Q: What does DD-PBE0 on HSE06 geometries give for Mn on Ga's site next to S on N's site in wurtzite GaN (space group P63mc) (charge 0, spin 5/2, about Cs symmetry, nucleus: Ga with 4 N at 1.90 to 1.96 Å, 3.22 Å from the atom with the most spin, mean of 2 alike) (remark: the isotropic part lacks core polarization)?
A: The A_iso(⁶⁹Ga) is 12.7 MHz and the Ga-69 dipolar hyperfine constant A_dip (A∥ = A_iso + 2A_dip) is 0.71 MHz.

Task: estimate the r²SCAN on HSE06 geometries result for S on O's site next to Zn on Ga's site in beta-Ga2O3 (space group C2/m) (charge 0, spin 1/2, on the Ga site with 4 O at a mean 1.84 Å and the O site with 3 Ga at a mean 1.91 Å, about Cs symmetry, nucleus: Ga with 4 O at 1.83 to 1.88 Å, 3.21 Å from the atom with the most spin, mean of 2 alike) (remark: this charge is never the stable one; the isotropic part lacks core polarization; in a test radical the isotropic part was over 25% off the all-electron value).
Answer: A_iso(⁶⁹Ga) -13.9 MHz and Ga-69 dipolar hyperfine constant A_dip (A∥ = A_iso + 2A_dip) 0.29 MHz